[DFT-r2SCAN] Sr2Ir2Cu [Immm]: reflectivity (450 nm) = 45 %, reflectivity (550 nm) = 45 %, reflectivity (633 nm) = 44 %, reflectivity (650 nm) = 46 %
[DFT-r2SCAN] Li2AgGe [R-3m]: reflectivity (450 nm) = 27 %, reflectivity (550 nm) = 36 %, reflectivity (633 nm) = 63 %, reflectivity (650 nm) = 66 %
[r2SCAN+rVV10] Bi [Pmmn]: reflectivity (450 nm) = 86 %, reflectivity (550 nm) = 86 %, reflectivity (633 nm) = 85 %, reflectivity (650 nm) = 85 %
[DFT-r2SCAN] HfPd6Au2 [C2/m]: reflectivity (450 nm) = 53 %, reflectivity (550 nm) = 58 %, reflectivity (633 nm) = 60 %, reflectivity (650 nm) = 61 %
[DFT-r2SCAN] In12GaBi3 [P4/mmm]: reflectivity (450 nm) = 82 %, reflectivity (550 nm) = 80 %, reflectivity (633 nm) = 82 %, reflectivity (650 nm) = 83 %
[DFT-r2SCAN] C15 NaAu2: reflectivity (450 nm) = 50 %, reflectivity (550 nm) = 52 %, reflectivity (633 nm) = 77 %, reflectivity (650 nm) = 78 %
[DFT-r2SCAN] CaLaGa4 [Immm]: reflectivity (450 nm) = 46 %, reflectivity (550 nm) = 45 %, reflectivity (633 nm) = 50 %, reflectivity (650 nm) = 52 %
[DFT-r2SCAN] Sr2GaSn [Amm2]: reflectivity (450 nm) = 46 %, reflectivity (550 nm) = 45 %, reflectivity (633 nm) = 45 %, reflectivity (650 nm) = 46 %
[DFT-r2SCAN] TaVFe4 [F-43m]: reflectivity (450 nm) = 56 %, reflectivity (550 nm) = 60 %, reflectivity (633 nm) = 63 %, reflectivity (650 nm) = 64 %
[r2SCAN+rVV10] Te [C2/m]: reflectivity (450 nm) = 92 %, reflectivity (550 nm) = 92 %, reflectivity (633 nm) = 92 %, reflectivity (650 nm) = 92 %
[DFT-r2SCAN] ScNb5C3 [C2/m]: reflectivity (450 nm) = 49 %, reflectivity (550 nm) = 50 %, reflectivity (633 nm) = 51 %, reflectivity (650 nm) = 51 %
[DFT-r2SCAN] Y10RuAl3 [P63/mmc]: reflectivity (450 nm) = 56 %, reflectivity (550 nm) = 56 %, reflectivity (633 nm) = 52 %, reflectivity (650 nm) = 52 %
[DFT-r2SCAN] Sc2IrGa [P4/mmm]: reflectivity (450 nm) = 47 %, reflectivity (550 nm) = 53 %, reflectivity (633 nm) = 56 %, reflectivity (650 nm) = 57 %
[DFT-r2SCAN] TiNiPt2 [I4/mmm]: reflectivity (450 nm) = 70 %, reflectivity (550 nm) = 61 %, reflectivity (633 nm) = 56 %, reflectivity (650 nm) = 56 %
[DFT-r2SCAN] MgHf2Pd3 [P4/mmm]: reflectivity (450 nm) = 30 %, reflectivity (550 nm) = 49 %, reflectivity (633 nm) = 64 %, reflectivity (650 nm) = 66 %
[DFT-r2SCAN] Sr3In2Ga2 [C2/m]: reflectivity (450 nm) = 51 %, reflectivity (550 nm) = 52 %, reflectivity (633 nm) = 53 %, reflectivity (650 nm) = 54 %
[r2SCAN+rVV10] RuIBr2 [Amm2]: reflectivity (450 nm) = 32 %, reflectivity (550 nm) = 29 %, reflectivity (633 nm) = 30 %, reflectivity (650 nm) = 30 %
[DFT-r2SCAN] Zr8C3O2 [C2/m]: reflectivity (450 nm) = 40 %, reflectivity (550 nm) = 44 %, reflectivity (633 nm) = 46 %, reflectivity (650 nm) = 47 %
[r2SCAN+rVV10] BaPdBi2 [Cmmm]: reflectivity (450 nm) = 42 %, reflectivity (550 nm) = 46 %, reflectivity (633 nm) = 52 %, reflectivity (650 nm) = 52 %
[DFT-r2SCAN] Y2ScCu4Si4 [Immm]: reflectivity (450 nm) = 48 %, reflectivity (550 nm) = 47 %, reflectivity (633 nm) = 51 %, reflectivity (650 nm) = 52 %
[DFT-r2SCAN] Ca2Y [P-3m1]: reflectivity (450 nm) = 53 %, reflectivity (550 nm) = 59 %, reflectivity (633 nm) = 60 %, reflectivity (650 nm) = 61 %
[DFT-r2SCAN] Nb2Co3Zn [P63/mmc]: reflectivity (450 nm) = 58 %, reflectivity (550 nm) = 62 %, reflectivity (633 nm) = 61 %, reflectivity (650 nm) = 60 %
[DFT-r2SCAN] Au7Ge [Fm-3m]: reflectivity (450 nm) = 53 %, reflectivity (550 nm) = 66 %, reflectivity (633 nm) = 79 %, reflectivity (650 nm) = 81 %
[DFT-r2SCAN] MnCoRuZn [F-43m]: reflectivity (450 nm) = 55 %, reflectivity (550 nm) = 58 %, reflectivity (633 nm) = 61 %, reflectivity (650 nm) = 61 %
[DFT-r2SCAN] Hf3CN2 [Immm]: reflectivity (450 nm) = 18 %, reflectivity (550 nm) = 68 %, reflectivity (633 nm) = 84 %, reflectivity (650 nm) = 86 %
[DFT-r2SCAN] Y8Zn2In [C2/m]: reflectivity (450 nm) = 52 %, reflectivity (550 nm) = 55 %, reflectivity (633 nm) = 56 %, reflectivity (650 nm) = 56 %
[DFT-r2SCAN] ThAg5 [F-43m]: reflectivity (450 nm) = 54 %, reflectivity (550 nm) = 56 %, reflectivity (633 nm) = 62 %, reflectivity (650 nm) = 63 %
[DFT-r2SCAN] Ba2In6Ga3 [P-62m]: reflectivity (450 nm) = 66 %, reflectivity (550 nm) = 63 %, reflectivity (633 nm) = 64 %, reflectivity (650 nm) = 64 %
[DFT-r2SCAN] Sc2PdGe3 [Cm]: reflectivity (450 nm) = 52 %, reflectivity (550 nm) = 56 %, reflectivity (633 nm) = 55 %, reflectivity (650 nm) = 55 %
[DFT-r2SCAN] Ta5Ga2C3 [R-3m]: reflectivity (450 nm) = 53 %, reflectivity (550 nm) = 56 %, reflectivity (633 nm) = 55 %, reflectivity (650 nm) = 55 %
[DFT-r2SCAN] Sc2TaAl9 [P4/mmm]: reflectivity (450 nm) = 52 %, reflectivity (550 nm) = 52 %, reflectivity (633 nm) = 56 %, reflectivity (650 nm) = 57 %
[DFT-r2SCAN] Y3Pt7Au2 [R-3m]: reflectivity (450 nm) = 62 %, reflectivity (550 nm) = 61 %, reflectivity (633 nm) = 59 %, reflectivity (650 nm) = 59 %